* wurtzite AlN in P63mc, Ni on Al's site, charge -1, spin 1, about Cs symmetry, nucleus: N with 3 Al at 1.85 Å and 1 Ni at 2.03 Å, 2.03 Å from the atom with the most spin: HSE06 hybrid DFT net p spin on the atom (in its PAW sphere) 0.039 electrons
* baddeleyite-type hafnium oxide, Zr_Hf-Lu_Hf, charge +1, spin 1, about C1 symmetry, nucleus: O with 3 Hf at 2.04 to 2.17 Å, 2.61 Å from the atom with the most spin: HSE06 hybrid DFT net p spin on the atom (in its PAW sphere) 0.096 electrons